Computed values

As measured, unstrained TiN (Fm-3m) has a plasma energy of 7 eV. r2SCAN predicts that titanium(III) nitride (-3.6% uniaxial strain along [110], other dimensions held) has a DOS within ~0.2 eV of EF of 0.389 states/eV per atom, a mean Fermi speed of 7.474 10⁵ m/s, a free-carrier plasma energy averaged over all directions of 8.096 eV, a ρ × λ (directional average) of 5.886 10⁻¹⁶ Ω m², an E(ε) − E(0) of 22.68 meV/atom and a uniaxial stress (tension positive) of -22.36 GPa.

PBE predicts that NbZr3N4 (Pm-3m) has a DOS within ~0.2 eV of EF of 0.413 states/eV per atom.

When Nb (Im-3m) is measured, the shear modulus is 37.5 GPa (bcc, polycrystal, 298 K, commercial purity), the Young's modulus is 108 GPa (A2), the C11 is 246 GPa (bcc) and the C12 is 133.19 GPa (bcc, single crystal). LDA predicts that Nb (Im-3m) has a DOS within ~0.2 eV of EF of 1.461 states/eV per atom, a mean Fermi speed of 5.775 10⁵ m/s, an isotropic shear modulus μ (Hill approximation) of 18.85 GPa, an E_Hill of 54.74 GPa, a single-crystal elastic constant C11 of 265.9 GPa and a single-crystal elastic constant C12 of 152.8 GPa.

PBEsol gives RuIrGeV (P4mm) a DOS within ~0.2 eV of EF of 0.840 states/eV per atom, a mean Fermi speed of 3.817 10⁵ m/s, an isotropic shear modulus μ (Hill approximation) of 86.41 GPa, an E_Hill of 233.3 GPa, a single-crystal elastic constant C11 of 444.8 GPa and a single-crystal elastic constant C12 of 126.5 GPa.

r2SCAN predicts that Y2C (R-3m) has a DOS within ~0.2 eV of EF of 0.778 states/eV per atom, a mean Fermi speed of 2.338 10⁵ m/s, a free-carrier plasma energy averaged over all directions of 2.329 eV, an ab-plane unscreened plasma frequency of 2.671 eV, an intraband plasma energy for polarisation parallel to the c axis of 1.419 eV and a ρ × λ (directional average) of 21.25 10⁻¹⁶ Ω m².

WC gives Al5Pt (P4/mmm) a DOS within ~0.2 eV of EF of 0.393 states/eV per atom.

revPBE gives rock-salt columbium carbide a DOS within ~0.2 eV of EF of 0.374 states/eV per atom and a mean Fermi speed of 7.974 10⁵ m/s.

PBEsol predicts that Ga2Li (Fm-3m) has a DOS within ~0.2 eV of EF of 0.362 states/eV per atom, a mean Fermi speed of 12.02 10⁵ m/s, an isotropic shear modulus μ (Hill approximation) of 8.57 GPa, an E_Hill of 24.04 GPa, a single-crystal elastic constant C11 of 50.32 GPa and a single-crystal elastic constant C12 of 36.85 GPa.

PBEsol predicts that B2 RuZr has a DOS within ~0.2 eV of EF of 0.307 states/eV per atom, a mean Fermi speed of 6.942 10⁵ m/s, an isotropic shear modulus μ (Hill approximation) of 85.23 GPa, an E_Hill of 223.8 GPa, a single-crystal elastic constant C11 of 357.3 GPa and a single-crystal elastic constant C12 of 120.7 GPa.

SCAN gives zinc-blende Sn0.5Ge0.5 (+1.5% biaxial strain in the (001) plane) a DOS within ~0.2 eV of EF of 0.042 states/eV per atom.

PBEsol predicts that beta-AgLi (Pm-3m) (+2% biaxial strain in the (110) plane, other dimensions held) has a DOS within ~0.2 eV of EF of 0.294 states/eV per atom, a mean Fermi speed of 10.12 10⁵ m/s, a free-carrier plasma energy averaged over all directions of 7.501 eV, a ρ × λ (directional average) of 9.749 10⁻¹⁶ Ω m², an E(ε) − E(0) of 3.890 meV/atom and an average in-plane stress (σxx + σyy)/2 (tensile > 0) of 1.953 GPa.

PW91 gives AlTi2N (P6_3/mmc) a DOS within ~0.2 eV of EF of 0.476 states/eV per atom.

PBEsol predicts that rutile iridium(IV) oxide (+1.6% biaxial strain in the (001) plane) has a DOS within ~0.2 eV of EF of 0.491 states/eV per atom, a free-carrier plasma energy averaged over all directions of 3.849 eV, an ab-plane unscreened plasma frequency of 4.171 eV, an intraband plasma energy for polarisation parallel to the c axis of 3.107 eV, a ρ × λ (directional average) of 12.11 10⁻¹⁶ Ω m² and an in-plane ρλ product of 10.75 10⁻¹⁶ Ω m².

PBE gives L12 Co3Ta (Pm-3m) (+2% uniaxial strain along [001], other dimensions held) a DOS within ~0.2 eV of EF of 1.038 states/eV per atom, a mean Fermi speed of 2.365 10⁵ m/s, an E(ε) − E(0) of 5.415 meV/atom and a uniaxial stress (tension positive) of 7.104 GPa.

WC predicts that AlB2-type yttrium diboride has a DOS within ~0.2 eV of EF of 0.319 states/eV per atom and a mean Fermi speed of 6.150 10⁵ m/s.

PBE predicts that L11 CuPt (at 1.5 GPa) has a DOS within ~0.2 eV of EF of 0.428 states/eV per atom and a mean Fermi speed of 7.381 10⁵ m/s.